Calculated properties

At the a collision-limit estimate on ωB97M(2)//PBE0-D3(BJ) with Lindemann falloff level, the gas-phase reaction Al(MeCp)(CH3)2 → Al(MeCp)(CH3) + CH3 (remark: not checked against measurements) shows a lg(k_upper / s⁻¹) at 300 °C, 100 Pa of N₂ of -11.2.
According to LAK with a full core hole on r2SCAN geometries, an O atom (neighbours Ga at 1.81 Å (which has 5 O), In at 2.08 Å (5 O), In at 2.09 Å (6 O)) in amorphous indium gallium oxide with an atomic In:Ga ratio of 3:1 (quenched sample no. 1, free of defects, convolved with a 1 eV broadening function, energies calibrated on the observed peak of ZnO) (remark: such values missed their lab check; a learned potential made the glass) has an O K-edge absorption onset at a cross section of 0.25 Mb of 531.95 eV, a centre of gravity of the oxygen K-edge X-ray absorption spectrum over 528–548 eV of 538.77 eV, an O K-edge NEXAFS peak position (1st of 3) of 534.8 eV, an O K-edge photoabsorption peak location (no. 2 of 3) of 540.3 eV and an O K-edge XANES peak position (peak 3 of 3) of 543.3 eV.
At the r2SCAN on HSE06 geometries level, a vacancy of Si next to interstitial O in diamond cubic Si (space group Fd-3m) (charge +1, spin 1/2, about C2v symmetry, nucleus: Si with 4 Si at 2.35 to 2.37 Å, 3.63 Å from the atom with the most spin, mean of 4 alike) (remark: the isotropic part lacks core polarization) shows a Si-29 contact hyperfine constant of -19.8 MHz and an anisotropic ²⁹Si hyperfine constant b (A∥ = a + 2b) of -1.85 MHz.
According to r2SCAN, an In atom (bonded to 5 O at 2.10 to 2.19 Å) in underdense amorphous InGaZnO₄ of density 5.24 g/cm³ (quenched, defect-free, sample ID 8) (remark: such values missed their lab check, which had only other elements; a learned potential made the glass) has a ¹¹⁵In quadrupolar coupling constant C_Q of 337 MHz and a η (EFG) of 0.34.
At the LAK on r2SCAN geometries level, a Ga atom (neighbours O at 1.83, 1.86 and 1.91 Å; nearest metal Ga at 2.74 Å; 1.73 Å from the defect) with the most spin in its sphere at an O vacancy (charge +1; the missing O was bonded to 3 Ga; nearest metals Ga at 1.7 Å, Ga at 1.7 Å, Ga at 1.8 Å, Ga at 3.7 Å and Ga at 3.7 Å) in am-Ga₂O₃ (remark: a learned potential made the glass; this form is never the stable one in HSE06) shows a l = 0 component of the spin population in the atom's PAW augmentation sphere of 0.076 electrons, a p-projected spin density integrated over the atomic PAW sphere of 0.088 electrons and a d spin density integrated over the atom's PAW sphere of 0.015 electrons.
According to r2SCAN+rVV10, the reaction Hf(NMe2)4 → C8H23HfN4* + H* (by C-H scission; Hf(NMe2)4 = tetrakis(dimethylamido)hafnium) at a full inhibitor layer of methanesulfonic acid (bound by MeSO3H → CH3SO3* + ½ H2; 5.7 per nm²), less one molecule per cell, on bare ruthenium(0001) (1.57 nm² periodic slab model) (remark: not checked against measurements; a product has no bond to the surface, and might desorb; the inhibitors move aside, over an unknown barrier) has a ΔE_rxn (separated reactants → adsorbed products) of -1.12 eV.
At the TASK on r2SCAN geometries level, the T2 (I3) stacking fault on (0001) in hexagonal SiC (space group P6₃mc) (image separation of 50 Å) (remark: not checked against measurements; a shift away from the gap comes only from the repetition) shows a calculated band gap reduction of 0.000 eV, a valence-band offset relative to the perfect crystal (positive when the edge is higher) of 0.044 eV and a ΔEc relative to the perfect crystal (positive = higher in energy) of 0.044 eV.
At the r2SCAN+rVV10 level, fluorinated wz-ZnO(0001) (5.6 μ-F/nm²) + 0.9 adsorbed HF/nm² (in-plane supercell area: 1.08 nm2) (remark: a rebuilt layer, which a real surface needn't reach; the polar slab has an unscreened field) shows a mean q_Bader(O) before modification, lifted surface O bonded to 1 added H atoms of -1.26 e, a mean net Bader charge after modification, lifted surface O atoms bonded to 1 added H atoms of -1.23 e, an average length of the intact O–Zn back bonds before surface modification (lifted surface O bonded to 1 added H) of 1.993 Å and a mean bond length after surface treatment for the retained back bonds to zinc of a lifted surface oxygen atom binding 1 added H of 2.052 Å.
According to B2GP-PLYP-D3(BJ)//ωB97X-D3(BJ), the gas-phase ion-pair formation e⁻ + SiMe3(OtBu) → SiMe3⁺ + OtBu⁻ + e⁻ (remark: not checked against measurements) has a thermochemical threshold at 0 K of 9.42 eV.
According to r2SCAN, an O atom (bonded to 4 In; 3.42 Å from the defect) at interstitial H (charge -1; as H on metal; nearest metals In at 1.8 Å, In at 2.0 Å, Ga at 3.2 Å, In at 3.3 Å and Zn at 3.5 Å) in amorphous In-Ga-Zn oxide (In:Ga:Zn = 10:1:1) (remark: such values missed their lab check; a learned potential made the glass; usually not the lowest form at this charge) has a ¹⁷O QCC (C_Q) of 2.80 MHz and a η (EFG) of 0.67.
According to HSE06, L12 ScGa3 (space group Pm-3m) (remark: not checked against measurements) has a total Fermi surface area, summed over both spins of 32.9 Å⁻², an average Fermi velocity of 10.4 ×10⁵ m/s and a g(EF), electronic density of states per atom at the Fermi level of 0.391 states/(eV atom).
According to PBE0-D3(BJ)//ωB97M-V, the gas-phase reaction TiCp2Me2 + H2 → TiCp2HMe + CH4 (remark: not checked against measurements) has a single-step enthalpy barrier at 298 K from separated reactants of 81.2 kJ mol⁻¹.
At the r2SCAN+rVV10 level, a Ga DB backed by three N atoms near the interface of SiO₂ with the polar faces of GaN (0.7 Å into the GaN from interface 1, the Ga face, (0001), of GaN against SiO2, total charge 0, reaction: Ga• + H2 → Ga-H + H) (remark: one path at one site in one model; the released atom ends up bonded, not free; not checked against measurements) shows an apparent reaction barrier measured from the isolated neutral dangling bond and gaseous H₂ of 1.06 eV, an energy of the final state with respect to the neutral dangling bond plus free H₂ of 0.44 eV and a ΔE_rxn (separated reactants → separated products) of 1.25 eV.
At the rev-vdW-DF2 level, the H₂O(a) + O(a) → 2 OH(a) step at the Al₃Ta(110) surface terminated by Al atoms (remark: not checked against measurements) shows a surface reaction energy ΔE, each adsorbate in its own cell of -0.82 eV.
At the r2SCAN-D4//ωB97X-D3(BJ) level, the gas-phase dissociative electron attachment e⁻ + Se(NEtMe)(OH) → Se(OH) + NEtMe⁻ (remark: not checked against measurements) shows a thermochemical threshold at 0 K of 1.55 eV.
At the scalar-relativistic CCSD(T) level, a single gas-phase pair of neutral N and Ar atoms (lowest electronic state found, head-on collision, vs. center-of-mass energy) (remark: not checked against measurements) shows a distance of closest approach at 1000 eV of 0.329 Å and a distance of closest approach at 3000 eV of 0.1979 Å.